First-principles data

1. a Si dangling bond (backed by two N and one O) near the interface of SiO2 on Si3N4, 0.7 Å into the amorphous Si3N4 from interface 2: HISS (remark: one site in one model; shallow levels aren't counted; its depth differs with its charge) stable charge state at the VBM of amorphous Si$_{3}$N$_{4}$ 1 e, q(E$_{F}$ = E$_{CBM}$), a-Si$_{3}$N$_{4}$ -1 e